Formula & Symmetry & System & Theory & Remark & Substitution energy [eV] \\
\hline
RuCuAl4 & R-3m & Si substituting for Al (10-fold site), 1 in 16 & PBEsol & - & -0.42 \\
RuPtO4 & Cmmm & chlorine-on-oxygen substitution (Cl_O) (next to 1 Pt and 2 Ru), 1 out of 16 & SevenNet-l3i5 (machine-learned potential) & - & 2.50 \\
KBi2 & Fd-3m & Y substituting for K, 1 in 8 & LAK & doubtful: it includes the strain energy of another functional's geometry & 2.08 \\
MgSiTe3 & R3m & Bi substituting for Si, 1 in 7 & LDA & doubtful: it includes the strain energy of another functional's geometry & -0.04 \\
HfZrO4 & Cmmm & Sc substituting for Hf, 1 in 4 & SevenNet-0 (machine-learned potential) & - & 2.37 \\
NbMoSSe3 & P3m1 & indium-on-molybdenum substitution (In_Mo) (next to 6 Se), 1 out of 6 & MACE-MPA-0 (machine-learned potential) & doubtful: it includes the strain energy of another functional's geometry & 3.29 \\
calcium diazenide & I4/mmm & strontium-on-calcium substitution (Sr_Ca), 1 out of 8 & PET-OMAD-S (machine-learned potential) & - & 0.21 \\
Re3Al & Cmcm & C substituting for Al, 1 in 6 & WC & doubtful: it includes the strain energy of another functional's geometry & 2.67 \\